Computed values

SrCu2Ga (R-3m) by GGA-PBE -> computed E$_g$ 0.00 eV
NaIO$_2$F$_2$ (Cmcm, no. 63), mercury replacing sodium, site fraction 1/4 by LDA -> largest on-site spin moment 0.673 Bohr magnetons
MnP-type NiSi by r²SCAN -> DOS within ~0.4 eV of E$_F$ 0.264 states/eV per atom
Sn$_2$TiS$_6$ (P$\bar{3}$m1, no. 164), neutral sulfur antisite on the tin site, relative to the pure elements, supercell of 36 atoms by PBE+D3(BJ) (remark: doubtful: the cells may differ in a second way, such as a distortion that only some of them made, so their differences needn't come from the stated change) -> energy of formation 2.55 eV
rock-salt ZrN, phosphorus replacing nitrogen, P doping level: 25% by vdW-DF2 -> DOS within ~0.4 eV of E$_F$ 0.397 states/eV per atom
3R-MoS$_2$, two-dimensional (2D) nanosheet, 1-layer-thick film by optB86b-vdW -> electron affinity 4.29 eV [observed: MoS2 (P63/mmc): electron affinity 4 eV]
Al$_2$GaB$_3$N$_6$ (Cm, no. 8), neutral gallium antisite on the boron site (site 1 of 3), supercell of 36 atoms by HSE06@PBE -> computed maximum gap around the Fermi energy 2.615 eV, computed gap between the highest occupied and lowest unoccupied levels 2.615 eV
IrCoCdSi (P4mm), (110) surface, 8.0 Å film by r²SCAN (remark: doubtful: it includes the strain energy of another functional's geometry) -> specific surface energy 1.62 J m-2
Ag$_3$Pd (P$\bar{6}$m2, no. 187), (11$\bar{2}$0) surface plane, t$_{film}$ = 8.5 Å by GGA-PBEsol -> mean NN distance 2.731 Å, film thickness (nucleus to nucleus) 6.966 Å, minimum atomic pair distance r$_{min}$ 2.641 Å
LaSiGeTaO$_8$ (I$\bar{4}$m2, no. 119) by GGA-PBE (remark: doubtful: it includes the strain energy of another functional's geometry) -> enthalpy of mixing ΔH$_{mix}$ from the I$\bar{4}$m2 end members LaSi$_2$TaO$_8$ and LaGe$_2$TaO$_8$ -5.961 meV per atom
RhLaGe$_3$ (I4mm, no. 107), (100) surface plane, t$_{film}$ = 6.7 Å by optB88-vdW (remark: doubtful: it includes the strain energy of another functional's geometry) -> specific surface energy 1.06 J m-2
Cr$_3$Te (Fm$\bar{3}$m, no. 225), (110) surface plane, t$_{film}$ = 8.3 Å by WC (remark: doubtful) -> DOS within ~0.2 eV of E$_F$ 0.872 states/eV per atom, DOS spin polarization near E$_F$ 5.71 %, largest on-site spin moment 1.941 Bohr magnetons